DFT results

Al₄TaTi in #63 by HSE06 (remark: doubtful: it includes the strain energy of another functional's geometry) => energy of formation -0.4 eV per atom
hexagonal Sb₂Te by vdW-DF3-opt2 (remark: doubtful) => density of states within about 0.4 eV of the Fermi level 0.173 states/eV per atom
Ir₂RhTe₆ in #12, Bi dopant on an Ir site, 1 in every 12 substituted by SevenNet-0 (machine-learned potential) => substitution energy 0.9 eV
GaTiZn in #194, Cd dopant on a Zn site, doped with 25% cadmium by LDA (remark: doubtful: the average over energy may be far from the value at the Fermi level itself, and can even change the other way) => density of states within about 0.4 eV of the Fermi level 0.544 states/eV per atom
MgCu2In in P63/mmc, neutral Cu vacancy, 32-atom cell, from the pure elements by r2SCAN+SOC (remark: doubtful: it includes the strain energy of another functional's geometry) => defect formation energy 0.6 eV
Ga2AsSb in Pmn21, (100) surface, 4.2 Å film by HISS => electron affinity 3.6 eV
PdCuSn in I4/mmm, (001) surface, 20.3 Å film by OFR2 => work function 4.5 eV
Cu₃TiZn₄ in #123, Ag dopant on a Cu site (site 2 of 3), 1 in every 12 substituted by BEEF-vdW (remark: doubtful: it includes the strain energy of another functional's geometry) => substitution energy 0.3 eV
LaO₆ScY₂ in #8 by r2SCAN+D3(BJ) => volume 14 Å³ per atom
Br₄Cl₂HfIn₂(001) slab in #12, film thickness 6.0 Å by HSE06 => electron affinity 3.3 eV
Ag₆CaSr₂(10-10) slab in #191, film thickness 7.1 Å by SCAN+rVV10 (remark: doubtful: it includes the strain energy of another functional's geometry) => surface energy 0.9 J/m²
Fe₁₃Ge₃ in #221, Mn dopant on a Ge site, 1 in every 6 substituted by GGA-PBEsol => substitution energy 0.8 eV
GaPd₄SnZn₂ in #123 by r²SCAN => density of states within about 0.4 eV of the Fermi level 0.357 states/eV per atom
Cr₂MnTi in #216, vanadium dopant on a Cr site (next to 4 Cr and 4 Ti), 1 in every 16 substituted by SevenNet-l3i5 (machine-learned potential) => substitution energy 0.1 eV
Al₂As₃Ga in #31 by PBEsol+D3(BJ) (remark: doubtful: it includes the strain energy of another functional's geometry) => energy of formation -0.3 eV per atom
N₅Nb₂TiZr₂(110) slab in #107, film thickness 4.4 Å by HSE06 => density of states within about 0.2 eV of the Fermi level 0.393 states/eV per atom
Co₂Ni₇, (11-20)-oriented slab, thickness ≈ 8 Å, indexed as {211} in the underlying cubic cell, Fe substituted for the outermost Ni by GGA-PBEsol => density of states within about 0.2 eV of the Fermi level 1.250 states/eV per atom, spin polarisation near the Fermi level -70.26 %, largest spin moment on one atom 2.863 μB
Ge5Si in P21/m, (010) surface, 6.0 Å film, hydrogen-capped by r²SCAN => computed band gap 1.7 eV
RbH2SeI in Pmma, S substituting for I, 1 in 8 by r²SCAN => net spin moment of the cell 1 μB, largest spin moment on one atom 0.114 μB
CrFe₃Ta₄ in #123 by PBEsol+DMFT => largest lasting moment of a d shell in the paramagnet 0.989 μB, largest instantaneous moment of a d shell 1.899 μB
C₂GeNb₄Sb(11-20) slab in #187, film thickness 8.2 Å by LDA => work function 4.3 eV
ordered Sn₀.₅Ge₀.₅Se₂ in #1 by PET-OMat-S+D3(BJ) (machine-learned potential) (remark: doubtful: the cell and its end members may not have kept one structure) => energy of mixing from GeSe2 and SnSe2 in the Fdd2 structure 6.275 meV/atom
Co₅Ga₄Mn(110) slab in #123, film thickness 4.0 Å by GGA-PBEsol => surface energy 2.0 J/m²
ordered Sr₀.₅Ca₀.₅Sn₃ in #166 by WC => density of states within about 0.4 eV of the Fermi level 0.445 states/eV per atom
Ge₄HfIr₂Ni₄Ti in #107 by HSE06 => volume 14 Å³ per atom
Ag₂BeSnTe₄ in #121 by GGA-PBEsol (remark: doubtful: the average over energy may be far from the value at the Fermi level itself, and can even change the other way) => density of states within about 0.4 eV of the Fermi level 0.268 states/eV per atom
S₂Se₅TeZr₄ in #156 by vdW-DF3-opt1 => density of states within about 0.4 eV of the Fermi level 0.196 states/eV per atom
CuAu-type copper indium sulfide, Pd dopant on an In site, 1 in every 8 substituted by HSE06 (remark: doubtful: the moment doesn't fit the electron count, so bands are partly filled on this k-mesh) => computed widest gap near the Fermi level 0.298 eV, computed gap between filled and empty levels 0.000 eV, net spin moment of the cell 1.25 μB, largest spin moment on one atom 0.754 μB [experiment: undoped CuInS2 (I-42d): band gap = 1.55 eV (bulk)]
Ge₄MoNb(100) slab in #12, film thickness 12.5 Å by SCAN+rVV10 => work function 4.4 eV
N₂PSnTi₄ in #187, Nb dopant on a Ti site (site 2 of 2), 1 in every 16 substituted by LDA (remark: doubtful: it includes the strain energy of another functional's geometry) => substitution energy 1.1 eV
CaCo6As4 in P-6m2, Rh substituting for Co (11-fold site), 1 in 18 by GGA-PBEsol => density of states within about 0.4 eV of the Fermi level 0.686 states/eV per atom
TiSi₂ (titanium disilicide) in #153, As dopant on a Ti site, 1 in every 9 substituted by mBEEF => density of states within about 0.4 eV of the Fermi level 0.393 states/eV per atom